First-principles data

PBEsol predicts that the band of the Si-O stretch of OH bonded to Si (mixed with the wag of CH2 bonded to C and Ru; motion of the slab's own bonds; the higher in wavenumber of 2 such; one mode per cell) at the reacting site after the step O-H* + Ru(EtCp)(dmpd) → O-Ru(dmpd)* + EtCpH (dmpd = 2,4-dimethylpentadienyl) on (101) surface of α-cristobalite SiO₂ with 4.9 Q³ silanols/nm² (1.6 nm² surface cell) (remark: the product may have lower forms) has a mean length of the bonds involved in the stretch of 1.632 Å.
PBEsol predicts that the band of the free N-H stretch of hydrogen-bonded NH2 bonded to Si (one mode per cell) at the reacting site before the step N-HfCl(NH2)2* + NH3 → N-Hf(NH2)3* + HCl (earlier: HfCl4 binds at N-H and loses Cl as HCl, then NH3 replaces the grafted group's Cl with NH2, releasing HCl (twice)) on β-Si₃N₄(0001) surface terminated with 6.0 NH₂ and 6.0 NH per nm² (1.5 nm² surface cell) has a mean length of the bonds involved in the stretch of 1.022 Å.
rev-vdW-DF2 gives the band of the Zr-O stretch of O bonded to two Zn and Zr (one mode per cell) at the reacting site before the step O-ZrCl3* + H2O → O-ZrCl2(OH)* + HCl (earlier: ZrCl4 binds at O-H and loses Cl as HCl) on a-InGaZnO₄ (6.9 OH/nm²) (1.2 nm² surface cell) (remark: one small patch, and a learned potential made the glass; other bonds also changed, which the equation doesn't show) a mean length of the bonds involved in the stretch of 1.936 Å.
rev-vdW-DF2 predicts that the band of the O-H stretch of OH bonded to Al and Hf (the higher in wavenumber of 2 such; one mode per cell) at the reacting site after the step O-H* + HfCl4 → O-HfCl3* + HCl on hydroxylated α-Al2O3(1-102), with 4.1 terminal OH and 4.1 bridging OH per nm² (1.2 nm² cell) (remark: the product may have lower forms) has a mean length of the bonds involved in the stretch of 0.973 Å.
PBEsol predicts that the band of the Si-H stretch of SiH bonded to Ge and two Si (one mode per cell) beside the reacting site before the step PH3(g) → PH2* + H* (at two bonded surface atoms (bare Ge and bare Ge)) on otherwise H-terminated Si(110) (1.3 nm² surface cell) has a mean length of the bonds involved in the stretch of 1.513 Å.